Calculated properties

* GeSe2 (Fdd2), +2.25% biaxial strain in the (001) plane, other dimensions held: DFT (r2SCAN) mean electron effective mass 0.34 m_e
* boron nitride (P-6m2, No. 187), -1% axial strain in the [11-20] direction: DFT (LDA) lowest optical phonon at the zone centre (negative if imaginary) 65.69 cm⁻¹
* Tl4O3, freestanding sheet, biaxially strained in plane by -2%: vdW-DF-cx ionization energy 4.3 eV
* Al2PAs (P3m1, No. 156), biaxial ε∥ = -2%, (0001) plane: CHGNet 0.3.0 (machine-learned potential) volume 22 Å³/atom
* Cu3Co2 (R-3m, No. 166), biaxial ε∥ = +0.5%, (0001) plane: DFT (PBE) net magnetic moment 0.6 μB/atom
* Sr2TiSnO6 (I4/m): DFT (PBE) volume 13 Å³/atom
* Al2SeS (P-6m2): PBE+D3(BJ) density 2.981 g/cm³, mean distance to the nearest neighbour 2.382 Å, lattice constant a 3.638 Å, lattice constant c 16.04 Å, mean distance from the Al site to its 4 nearest neighbours 2.429 Å
* tungsten digermanide (I4/mmm, No. 139): DFT (PBE) lowest optical phonon at the zone centre (negative if imaginary) 164.2 cm⁻¹